Calculated properties

KCuNiF6 in #62 by r2SCAN+U -> maximum local magnetic moment 1.65 Bohr magnetons, magnetisation μ0M 0.00 T, E(lowest non-FM order) − E(FM) -71 meV per magnetic atom
MgW3N6 in #160 by hybrid DFT (HSE06) -> theoretical bandgap 2.02 eV
Bi2RuO6 in C2/c by DFT (r2SCAN) -> ρ 8.66 g/cc, E_hull (compound itself excluded from the hull) 13 meV atom⁻¹, cohesive energy 4.26 eV atom⁻¹
MnPdZn in #62 by DFT (r2SCAN) -> ρ 8.70 g/cc, cohesive energy 3.34 eV atom⁻¹, density of states at the Fermi level 0.294 per eV per atom
Li8Mn3Ge4O15 in #8 by r2SCAN+U -> net magnetic moment μ 0.00 μ_B/atom
CsFeSiO4 in #5 by DFT (r2SCAN) -> ρ 3.82 g/cc, E_hull (compound itself excluded from the hull) 55 meV atom⁻¹, cohesive energy 5.39 eV atom⁻¹
YSn2TaN4 in #156 by r2SCAN+rVV10 -> atomic volume 15.3 Å³/atom
PdCrSe3 in #2 by r2SCAN+rVV10 (remark: the magnetic order is undecided) -> net magnetic moment μ 0.00 μ_B/atom
NiPd5In2 in P4/mmm by DFT (r2SCAN) -> net magnetic moment μ 0.00 μ_B/atom
Cr2V3N3 in #139, no spin by DFT (r2SCAN) -> atomic volume 9.4 Å³/atom
Re3Se4F in #12 by r2SCAN+rVV10 -> modulus of rigidity (G) 26 GPa, Young's modulus E 66 GPa
BaB2C2 in I4/mcm, (102) surface by DFT (r2SCAN) -> surface formation energy 1.05 J m-2